compound, system, functional, remark, result
5-layer stack of MoS2 in AbA BcB CbC BcB CaC stacking, "sites labeled bottom to top, uppercase for anions and lowercase for cations", HSE06-D3(BJ) on r2SCAN+rVV10 geometries, not checked against measurements, "out-of-plane potential difference (top minus bottom, in vacuum) -102.0 mV; perpendicular 2D polarization P⊥ (positive from bottom to top) -0.903 pC/m"
gaseous RuHCl, name: chlorohydridoruthenium, PBE0-D3(BJ)//ωB97X-D3(BJ), not checked against measurements, anion vertical electron detachment energy (VEDE) 2.19 eV
reduced-density amorphous InGaZnO₄ (ρ = 5.24 g cm⁻³), "O atom (neighbours Ga at 1.81 Å (which has 3 O), Ga at 1.94 Å (5 O), In at 2.11 Å (5 O); 4.58 Å from the defect) at an O vacancy holding one H (charge 0; as H on metal; the missing O was bonded to 1 In and 2 Zn; nearest metals Zn at 1.9 Å, In at 2.4 Å, Zn at 2.9 Å, Ga at 3.1 Å and Ga at 3.4 Å)", HSE06 on r2SCAN geometries, a learned potential made the glass; the structure isn't a minimum in HSE06; this form is never the stable one in HSE06, integrated s spin density within the atom's PAW sphere 0.004 electrons; p contribution to the atom's net spin in its projector augmented-wave (PAW) sphere 0.053 electrons
"initially bare TiN(100), then modified (added O: 1.4 per nm²)", "recoil ejection of TiO from the surface, kick along the outward normal to the group TiO as a whole, which has 5 Ti-N bonds to the surface and whose Ti lies 1.66 Å below the highest atom, 0.71 nm² cell at 0 K, one trajectory after a recoil of 7.891 eV", r2SCAN molecular dynamics, -, maximum atomic displacement in the slab as the TiO clears the surface 0.15 angstrom